monoclinic hafnia, (N<sub>i</sub> + Ti<sub>Hf</sub>) complex, total magnetic moment 0 μB for q = +1 and 1 μB for q = 0, metastable configuration at q = 0 | HSE06 + one-dimensional multiphonon theory (remark: one charge is never the lowest (negative U); other routes probably dominate; such values missed their lab check badly, and real capture can be far faster) | direct multiphonon capture cross-section at 300 K (electron capture at charge +1) 6.8e-18 cm² | direct multiphonon capture cross-section at 150 K (electron capture at charge +1) 4.6e-18 cm² | direct multiphonon capture cross-section at 450 K (electron capture at charge +1) 1.5e-17 cm² | direct multiphonon capture coefficient at 300 K (electron capture at charge +1) 6.3e-11 cm³/s | activation energy of the capture cross-section near 300 K (electron capture at charge +1) 0.04 eV
amorphous Ga-Zn oxide (Ga:Zn = 1:1), O atom (bonded to 2 Ga and 2 Zn; to 2 Ga and 1 Zn without the defect; 3.65 Å from the defect) at an O vacancy (charge +2; the missing O was bonded to 1 Ga and 3 Zn; nearest metals Ga at 2.2 Å, Zn at 2.7 Å, Zn at 2.8 Å, Zn at 2.8 Å and Zn at 3.1 Å) | LAK on r²SCAN geometries (remark: such values missed their lab check; a learned potential made the glass; includes a lasting rearrangement of the glass) | quadrupole coupling C_Q of ¹⁷O 2.24 MHz
monoclinic ZrO2 in P21/c, Al on Zr's site next to Al on Zr's site, in its lowest form at each charge | hybrid DFT (HSE06) (remark: not checked against measurements) | change in formation energy at a hydrostatic volume change of -1.5% (charge 0) -178 meV | change in formation energy at a hydrostatic volume change of +1.5% (charge 0) 149 meV | change in formation energy at -2% biaxial strain in the (001) plane (charge 0) -832 meV | change in formation energy at +2% biaxial strain in the (001) plane (charge 0) 530 meV | change in formation energy at -1% strain under uniaxial stress along [100] (charge 0) -81 meV | change in formation energy at +1% strain under uniaxial stress along [100] (charge 0) 74 meV
Sn_2 on θ-TaN(0001) terminated by 1 ML NH at the next N sites, before reaction with the surface | DFT (PBEsol) (remark: the same calculation in r2SCAN+rVV10 missed its lab check; an idealized termination) | energy of the heaped or upright form less the flat-lying form 0.66 eV
monoclinic HfO<sub>2</sub>(010) sandwiched between TiN(001) electrodes, O atom (bonded to 1 Si at 1.68 Å, 2 Hf at 2.18 to 2.26 Å and 1 Ti at 2.34 Å; bonded to the added Si; 2.3 Å into the monoclinic HfO2(010) from the electrode's outer plane) at Si on Hf's site (3.1 Å into the monoclinic HfO2(010) from the electrode's outer plane) in a stack | r²SCAN ΔSCF (remark: atoms' shifts narrowly missed their lab check; one small model of the interface; the stack has a lower, rebuilt form; includes a wider rearrangement of the stack; the shift's zero is unsure by a few tenths of an eV) | core-level O 1s binding-energy shift (relative to the mean line 3 to 5.5 Å from the metal in the monoclinic HfO2(010) without the defect) 1.47 eV
cleavage of the Si–Si bond in the Si cluster model SiH(SiH<sub>3</sub>)<sub>2</sub>-SiH<sub>3</sub> by HF in water, associative path, 1 extra explicit water, 1 M etchant | ωB97M-V/SMD//B3LYP-D4 (remark: this method missed its lab check) | Gibbs energy barrier at 25 °C (largest rise from the reactants or any minimum reached first) 159.6 kJ/mol | log10 of the Eyring rate per bond in s⁻¹ (25 °C, 1 mol/L of etchant) -15.2 | log10 of the second-order Eyring rate constant per bond in L mol⁻¹ s⁻¹ (25 °C, dilute limit) -15.2
reaction ZrCpCl3* → ZrCl3* + (Cp)* on Si-terminated ZrSi2(021) (axes c < a < b) | harmonic transition-state theory on RPBE//rev-vdW-DF2 (remark: the reactant is unbound in this method, so this means little) | log10 of the forward rate constant in s⁻¹ (200 °C) -2.7 | log10 of the forward rate constant in s⁻¹ (300 °C) 0.1 | log10 of the forward rate constant in s⁻¹ (400 °C) 2.1
amorphous 1:2:1 indium-gallium-zinc oxide, O atom (bonded to 2 In, 1 Ga and 1 Zn; 3.59 Å from the defect) at interstitial H (charge +1; as a hydroxyl; nearest metals Zn at 2.4 Å, Ga at 2.5 Å, In at 2.7 Å, Zn at 2.8 Å and Zn at 2.9 Å) | LAK on r²SCAN geometries (remark: such values missed their lab check; a learned potential made the glass) | quadrupole coupling C_Q of ¹⁷O -3.40 MHz